r2SCAN meta-GGA predicts that CaAu11Sn (space group C2/m) has a g(EF) of 0.27 per eV per atom. r2SCAN+rVV10 gives K3Ca2UTe6 (space group C2/m) an energy above the convex hull of 0.0 meV atom⁻¹, a cohesive energy per atom of 3.78 eV/atom, a crystallographic density Dx of 4.65 g/cc and a formation enthalpy with spin-orbit coupling of -1.440 eV/atom. r2SCAN+rVV10 shifted to the HSE06 gap gives tin(II) carbonate (space group Pnma) a refractive index for 589 nm light polarised parallel to the a-axis of 1.85, a refractive index n along [010] at λ = 589 nm of 2.15 and a c-axis refractive index at 589 nm of 2.01. r2SCAN meta-GGA predicts that Cu3Ti4O12 (space group Im-3) has a reflectivity (450 nm) of 23 %, a reflectivity (550 nm) of 27 %, a reflectivity (633 nm) of 29 % and a reflectivity (650 nm) of 28 %.